Computed values

* Al(C₂H₅)₂F adsorbed on the Al/Ir-terminated IrAl(110) surface: r2SCAN+rVV10//rev-vdW-DF2 (remark: the same calculation in rev-vdW-DF2 missed its lab check on binding energies) harmonic free energy of adsorption at 10 Pa (200 °C) -1.11 eV, harmonic free energy of adsorption at 10 Pa (300 °C) -0.80 eV, harmonic free energy of adsorption at 10 Pa (400 °C) -0.49 eV
* C₆H₆ on CsCl-structured RuSi(110), mixed Ru/Si termination: optB88-vdW//rev-vdW-DF2 (remark: the same calculation in rev-vdW-DF2 missed its lab check on binding energies) harmonic free energy of adsorption at 10 Pa (200 °C) 0.61 eV, harmonic free energy of adsorption at 10 Pa (300 °C) 0.86 eV, harmonic free energy of adsorption at 10 Pa (400 °C) 1.11 eV
* CH2CHCHCO adsorbed on Rh(211): rev-vdW-DF2 (remark: this method missed its lab check on binding energies) harmonic free energy of adsorption at 10 Pa (200 °C) -1.70 eV, harmonic free energy of adsorption at 10 Pa (300 °C) -1.39 eV, harmonic free energy of adsorption at 10 Pa (400 °C) -1.09 eV
* MoF₃/Mo₅Si₃(110) (Si-terminated): rev-vdW-DF2 (remark: this method missed its lab check on binding energies) harmonic free energy of adsorption at 10 Pa (200 °C) -1.93 eV, harmonic free energy of adsorption at 10 Pa (300 °C) -1.64 eV, harmonic free energy of adsorption at 10 Pa (400 °C) -1.35 eV
* SiCl3CH3 adsorbed on Si-terminated ZrSi2(021) (axes c < a < b): r2SCAN+rVV10//rev-vdW-DF2 (remark: the same calculation in rev-vdW-DF2 missed its lab check on binding energies) harmonic free energy of adsorption at 10 Pa (200 °C) 0.79 eV, harmonic free energy of adsorption at 10 Pa (300 °C) 1.03 eV, harmonic free energy of adsorption at 10 Pa (400 °C) 1.26 eV
* CH₃ adsorbed on the Si-terminated C54 TiSi₂(111) surface: RPBE//rev-vdW-DF2 (remark: the same calculation in rev-vdW-DF2 missed its lab check on binding energies) harmonic free energy of adsorption at 10 Pa (200 °C) -0.46 eV, harmonic free energy of adsorption at 10 Pa (300 °C) -0.22 eV, harmonic free energy of adsorption at 10 Pa (400 °C) 0.02 eV
* cyclo[CH(SiH₃)CHCHCHCH](ads) on NiSi(111), Ni/Si-terminated: rev-vdW-DF2 (remark: this method missed its lab check on binding energies) harmonic free energy of adsorption at 10 Pa (200 °C) -0.33 eV, harmonic free energy of adsorption at 10 Pa (300 °C) -0.02 eV, harmonic free energy of adsorption at 10 Pa (400 °C) 0.28 eV
* CH2CHOH adsorbed on W(110): RPBE//rev-vdW-DF2 (remark: the same calculation in rev-vdW-DF2 missed its lab check on binding energies) harmonic free energy of adsorption at 10 Pa (200 °C) 0.35 eV, harmonic free energy of adsorption at 10 Pa (300 °C) 0.63 eV, harmonic free energy of adsorption at 10 Pa (400 °C) 0.91 eV
* CH₃NCH₂ bound to the (001) face of β-Mo₂N terminated by both molybdenum and nitrogen: r2SCAN+rVV10//rev-vdW-DF2 (remark: the same calculation in rev-vdW-DF2 missed its lab check on binding energies) harmonic free energy of adsorption at 10 Pa (200 °C) -1.35 eV, harmonic free energy of adsorption at 10 Pa (300 °C) -1.07 eV, harmonic free energy of adsorption at 10 Pa (400 °C) -0.80 eV
* Al(C₂H₅)₂Cl adsorbed on the Al/Co-terminated CoAl(110) surface: rev-vdW-DF2 (remark: this method missed its lab check on binding energies) harmonic free energy of adsorption at 10 Pa (200 °C) -0.41 eV, harmonic free energy of adsorption at 10 Pa (300 °C) -0.12 eV, harmonic free energy of adsorption at 10 Pa (400 °C) 0.16 eV
* SiF₄ on Mo(111): r2SCAN+rVV10//rev-vdW-DF2 (remark: the same calculation in rev-vdW-DF2 missed its lab check on binding energies) harmonic free energy of adsorption at 10 Pa (200 °C) 0.58 eV, harmonic free energy of adsorption at 10 Pa (300 °C) 0.79 eV, harmonic free energy of adsorption at 10 Pa (400 °C) 0.99 eV
* AlCpCl2 adsorbed on Al/Ni-terminated NiAl(110): optB88-vdW//rev-vdW-DF2 (remark: the same calculation in rev-vdW-DF2 missed its lab check on binding energies) harmonic free energy of adsorption at 10 Pa (200 °C) -0.47 eV, harmonic free energy of adsorption at 10 Pa (300 °C) -0.20 eV, harmonic free energy of adsorption at 10 Pa (400 °C) 0.06 eV
* cyclo[CH(SiCl3)CHCHCHCH] adsorbed on Sc/Si-terminated ScSi(010) (axes c < a < b): optB88-vdW//rev-vdW-DF2 (remark: the same calculation in rev-vdW-DF2 missed its lab check on binding energies; some starts fell apart, so it may be short-lived) harmonic free energy of adsorption at 10 Pa (200 °C) -0.70 eV, harmonic free energy of adsorption at 10 Pa (300 °C) -0.42 eV, harmonic free energy of adsorption at 10 Pa (400 °C) -0.15 eV
* PhEt adsorbed on Ru(10-11), PhEt: ethylbenzene: r2SCAN+rVV10//rev-vdW-DF2 (remark: the same calculation in rev-vdW-DF2 missed its lab check on binding energies) harmonic free energy of adsorption at 10 Pa (200 °C) -1.90 eV, harmonic free energy of adsorption at 10 Pa (300 °C) -1.60 eV, harmonic free energy of adsorption at 10 Pa (400 °C) -1.30 eV
* CH₃CH(CH₃)CH₃ adsorbed on the N/Ti-terminated TiN(100) surface: rev-vdW-DF2 (remark: this method missed its lab check on binding energies) harmonic free energy of adsorption at 10 Pa (200 °C) 0.69 eV, harmonic free energy of adsorption at 10 Pa (300 °C) 0.90 eV, harmonic free energy of adsorption at 10 Pa (400 °C) 1.12 eV
* Al(Me-amd)(CH3)2 adsorbed on Al-terminated θ-CuAl2(001), Me-amd: N,N'-dimethylacetamidinate: rev-vdW-DF2 (remark: this method missed its lab check on binding energies; some starts fell apart, so it may be short-lived) harmonic free energy of adsorption at 10 Pa (200 °C) -0.05 eV, harmonic free energy of adsorption at 10 Pa (300 °C) 0.31 eV, harmonic free energy of adsorption at 10 Pa (400 °C) 0.66 eV
* CpH adsorbed on Ni-terminated δ-Ni2Si(100) (axes b < a < c): r2SCAN+rVV10//rev-vdW-DF2 (remark: the same calculation in rev-vdW-DF2 missed its lab check on binding energies) harmonic free energy of adsorption at 10 Pa (200 °C) -1.04 eV, harmonic free energy of adsorption at 10 Pa (300 °C) -0.76 eV, harmonic free energy of adsorption at 10 Pa (400 °C) -0.49 eV
* CO₂/IrSi(011), Si-terminated, axes b < a < c: rev-vdW-DF2 (remark: this method missed its lab check on binding energies) harmonic free energy of adsorption at 10 Pa (200 °C) 0.21 eV, harmonic free energy of adsorption at 10 Pa (300 °C) 0.45 eV, harmonic free energy of adsorption at 10 Pa (400 °C) 0.69 eV
* CH3F adsorbed on Co/Si-terminated CoSi(100): r2SCAN+rVV10//rev-vdW-DF2 (remark: the same calculation in rev-vdW-DF2 missed its lab check on binding energies; the slab's lower magnetic state isn't used) harmonic free energy of adsorption at 10 Pa (200 °C) 0.57 eV, harmonic free energy of adsorption at 10 Pa (300 °C) 0.77 eV, harmonic free energy of adsorption at 10 Pa (400 °C) 0.97 eV
* HI adsorbed on the Al/Rh-terminated RhAl(110) surface: rev-vdW-DF2 (remark: this method missed its lab check on binding energies; some starts fell apart, so it may be short-lived) harmonic free energy of adsorption at 10 Pa (200 °C) 0.42 eV, harmonic free energy of adsorption at 10 Pa (300 °C) 0.63 eV, harmonic free energy of adsorption at 10 Pa (400 °C) 0.85 eV
* Hacac adsorbed on Al/Sc-terminated Al3Sc(111), Hacac: acetylacetone (enol): optB88-vdW//rev-vdW-DF2 (remark: the same calculation in rev-vdW-DF2 missed its lab check on binding energies) harmonic free energy of adsorption at 10 Pa (200 °C) -0.40 eV, harmonic free energy of adsorption at 10 Pa (300 °C) -0.11 eV, harmonic free energy of adsorption at 10 Pa (400 °C) 0.18 eV
* Al(N(CH₃)₂)2Br/Al₃Ta(110) (Al-terminated): rev-vdW-DF2 (remark: this method missed its lab check on binding energies) harmonic free energy of adsorption at 10 Pa (200 °C) -1.55 eV, harmonic free energy of adsorption at 10 Pa (300 °C) -1.23 eV, harmonic free energy of adsorption at 10 Pa (400 °C) -0.91 eV
* CH₃CCH/NiSi₂(111) (Si-terminated): r2SCAN+rVV10//rev-vdW-DF2 (remark: the same calculation in rev-vdW-DF2 missed its lab check on binding energies) harmonic free energy of adsorption at 10 Pa (200 °C) -0.66 eV, harmonic free energy of adsorption at 10 Pa (300 °C) -0.38 eV, harmonic free energy of adsorption at 10 Pa (400 °C) -0.11 eV
* SiCl₃I/PtSi(011), Si-terminated, axes b < a < c: optB88-vdW//rev-vdW-DF2 (remark: the same calculation in rev-vdW-DF2 missed its lab check on binding energies) harmonic free energy of adsorption at 10 Pa (200 °C) 0.68 eV, harmonic free energy of adsorption at 10 Pa (300 °C) 0.93 eV, harmonic free energy of adsorption at 10 Pa (400 °C) 1.18 eV
* SiCl₂(CH₃)₂ on Ir(111): optB88-vdW//rev-vdW-DF2 (remark: the same calculation in rev-vdW-DF2 missed its lab check on binding energies) harmonic free energy of adsorption at 10 Pa (200 °C) 0.55 eV, harmonic free energy of adsorption at 10 Pa (300 °C) 0.79 eV, harmonic free energy of adsorption at 10 Pa (400 °C) 1.03 eV
* MoOCl₃ adsorbed on the Si-terminated (112) surface of tetragonal MoSi₂: rev-vdW-DF2 (remark: this method missed its lab check on binding energies; some starts fell apart, so it may be short-lived) harmonic free energy of adsorption at 10 Pa (200 °C) -1.61 eV, harmonic free energy of adsorption at 10 Pa (300 °C) -1.30 eV, harmonic free energy of adsorption at 10 Pa (400 °C) -0.99 eV
* C2H4 adsorbed on Ni(111): r2SCAN+rVV10//rev-vdW-DF2 (remark: the same calculation in rev-vdW-DF2 missed its lab check on binding energies) harmonic free energy of adsorption at 10 Pa (200 °C) -0.11 eV, harmonic free energy of adsorption at 10 Pa (300 °C) 0.13 eV, harmonic free energy of adsorption at 10 Pa (400 °C) 0.38 eV
* SiH₃Br/NbSi₂(10-12) (Si-terminated): rev-vdW-DF2 (remark: this method missed its lab check on binding energies) harmonic free energy of adsorption at 10 Pa (200 °C) 0.22 eV, harmonic free energy of adsorption at 10 Pa (300 °C) 0.47 eV, harmonic free energy of adsorption at 10 Pa (400 °C) 0.72 eV
* WBr₅ adsorbed on the Si-terminated (112) surface of tetragonal WSi₂: RPBE//rev-vdW-DF2 (remark: the same calculation in rev-vdW-DF2 missed its lab check on binding energies) harmonic free energy of adsorption at 10 Pa (200 °C) -0.28 eV, harmonic free energy of adsorption at 10 Pa (300 °C) 0.01 eV, harmonic free energy of adsorption at 10 Pa (400 °C) 0.30 eV
* Al(Me-amd)(CH3)2 adsorbed on Cu(111), Me-amd: N,N'-dimethylacetamidinate: optB88-vdW//rev-vdW-DF2 (remark: the same calculation in rev-vdW-DF2 missed its lab check on binding energies) harmonic free energy of adsorption at 10 Pa (200 °C) 0.56 eV, harmonic free energy of adsorption at 10 Pa (300 °C) 0.89 eV, harmonic free energy of adsorption at 10 Pa (400 °C) 1.22 eV